DFT results

Co21Ge2B6 (space group #225), (111)-oriented surface / r2SCAN / specific surface energy: 2.17 J/m^2